DFT results

LAK on r²SCAN geometries predicts that a Ga atom (neighbours O at 1.82, 1.87 and 1.88 Å; nearest metal Zn at 2.85 Å; 1.79 Å from the defect) with the most spin in its sphere at an O vacancy (charge +1; the missing O was bonded to 1 Ga and 2 Zn; nearest metals Zn at 1.4 Å, Ga at 1.8 Å, Zn at 3.0 Å, Zn at 3.3 Å and Ga at 3.4 Å) in amorphous gallium-zinc oxide (1:2 Ga:Zn) (remark: a learned potential made the glass; this form is never the stable one in HSE06) has a s-like net spin within the atom's PAW radius of 0.104 electrons, a p-projected spin density integrated over the atomic PAW sphere of 0.111 electrons and a d component of the site-projected spin magnetisation (PAW sphere) of 0.003 electrons.
r2SCAN gives an O atom (neighbours Ga at 1.86 Å (which has 4 O), Zn at 1.94 Å (4 O), Zn at 1.94 Å (4 O), In at 2.40 Å (4 O); 3.03 Å from the defect) at an O vacancy (charge +1; the missing O was bonded to 2 In and 1 Ga; nearest metals In at 1.6 Å, In at 2.3 Å, Ga at 2.8 Å, Zn at 3.3 Å and Ga at 3.4 Å) in non-crystalline In–Ga–Zn oxide with [In]:[Ga]:[Zn] = 1:3:2 (remark: a learned potential made the glass; this form is never the stable one in HSE06) a s-like net spin within the atom's PAW radius of 0.005 electrons and a p-projected spin density integrated over the atomic PAW sphere of 0.051 electrons.